TASK run on an As vacancy with added F near the interface of Al2O3 on cation-terminated In0.5Ga0.5As(001), 7.9 Å into the In0.5Ga0.5As from interface 1, the upper cation-terminated (001) face of In0.5Ga0.5As against Al2O3 (remark: one site in one model; shallow levels aren't counted) finished: stable charge with the Fermi level at the VBM of In0.5Ga0.5As = 2 e, stable charge with the Fermi level at the CBM of In0.5Ga0.5As = 0.00 e